Computed values

ZnO(11-20) (P6_3mc)/BeAl2O4(101) (Pnma) interface / r²SCAN+rVV10 / work of separation (WoS): 1.66 J/m² / shortest nearest-neighbor distance across the interface: 1.52 angstrom / interface dipole: 0.687 eV